Compound & Symmetry & Functional & G$_{VRH}$ [GPa] & Hill-averaged Young's modulus [GPa] & Single-crystal elastic constant C11 [GPa] & Single-crystal elastic constant C12 [GPa] & Single-crystal elastic constant C44 [GPa] \\
\hline
KTaN2 & Fd-3m & PBEsol & 25.19 & 70.00 & 123.8 & 96.26 & 37.73 \\